Sr$_2$CuCrO$_3$S (P4/nmm) by HSEsol => magnetization M 0.0 Bohr magnetons per atom
Ti$_4$AlC$_3$ (P6$_3$/mmc) by r2SCAN => magnetization M 0.0 Bohr magnetons per atom
Ba2SrThTe7 (Imm2) by HSE06 => magnetization M 0.0 Bohr magnetons per atom
V6Mo5Rh (Immm) by r2SCAN => magnetization M 0.0 Bohr magnetons per atom
RbLa(SeO$_3$)$_2$ (C2/c) by r2SCAN+rVV10 => magnetization M 0.0 Bohr magnetons per atom
NiNb$_3$S$_6$ (P6$_3$22) by r2SCAN => magnetization M 0.0 Bohr magnetons per atom
Hg$_2$Mo$_2$O$_7$ (P-1) by r2SCAN => magnetization M 0.0 Bohr magnetons per atom
FePd$_6$Au (P4/mmm) by r2SCAN => magnetization M 0.7 Bohr magnetons per atom
Mo$_{13}$O$_{33}$ (P1) by r2SCAN+U (remark: the magnetic order is undecided) => magnetization M 0.0 Bohr magnetons per atom
Co$_3$(AsO$_4$)$_2$ (cobalt(II) arsenate) (P2$_1$/c) by r2SCAN+U => magnetization M 0.0 Bohr magnetons per atom
β-cryolite (sodium aluminum fluoride) (Immm) by r2SCAN => magnetization M 0.0 Bohr magnetons per atom
SbTeBr (P3m1) by r2SCAN+rVV10 => magnetization M 0.0 Bohr magnetons per atom
GaOF (Pnma) by optB86b-vdW => magnetization M 0.0 Bohr magnetons per atom
VSe4I (C2/c) by r2SCAN+D4 => magnetization M 0.0 Bohr magnetons per atom
CuZrTiS$_4$ (Imma) by PBEsol => magnetization M 0.0 Bohr magnetons per atom
orthorhombic distrontium silicide (Pnma) by r2SCAN => magnetization M 0.0 Bohr magnetons per atom
smithsonite (ZnCO3) (R-3c) by r2SCAN+rVV10 => magnetization M 0.0 Bohr magnetons per atom
half-Heusler NbRuSb by r2SCAN => magnetization M 0.0 Bohr magnetons per atom
Ta$_2$C (tantalum hemicarbide) (Pbcn) by r2SCAN => magnetization M 0.0 Bohr magnetons per atom
LiAgF$_2$ (C2/m) by r2SCAN => magnetization M 0.0 Bohr magnetons per atom
CsMnCrF$_6$ (Imma) by r2SCAN+U => magnetization M 0.0 Bohr magnetons per atom
zinc-blende ZnTe by r2SCAN+rVV10 => magnetization M 0.0 Bohr magnetons per atom
Sc$_2$TeS$_2$ (Immm) by r2SCAN => magnetization M 0.0 Bohr magnetons per atom
Mn$_3$NiP$_2$ (Pmc2$_1$) by r2SCAN => magnetization M 0.8 Bohr magnetons per atom
ZnRhF$_6$ (R-3) by r2SCAN (remark: the magnetic order is undecided) => magnetization M 0.1 Bohr magnetons per atom
TiCoP (Pnma) by r2SCAN => magnetization M 0.0 Bohr magnetons per atom
Te$_2$Se (P6$_3$mc) by vdW-DF-cx => magnetization M 0.0 Bohr magnetons per atom
Ca2AlVO5 (Ima2) by r2SCAN => magnetization M 0.0 Bohr magnetons per atom
Ga$_2$GeS (I-42d) by r2SCAN => magnetization M 0.0 Bohr magnetons per atom
Rb2LiPS4 (Fddd) by r2SCAN => magnetization M 0.0 Bohr magnetons per atom
SnP$_2$S$_6$ (R3) by r2SCAN+rVV10 => magnetization M 0.0 Bohr magnetons per atom
Hg$_2$VO$_4$ (P2$_1$/c) by r2SCAN+U => magnetization M 0.0 Bohr magnetons per atom